| Formula | Symmetry | Method | Result |
|---|---|---|---|
| AsB3O6 | C2, no. 5 | SevenNet-l3i5 (machine-learned potential) | lowest optical phonon at the zone centre (negative if imaginary) 99.80 cm⁻¹ |
| ordered BaZr0.5Hf0.5O3 | P4/mmm, no. 123 | r2SCAN0 | calculated smallest direct gap 6.027 eV |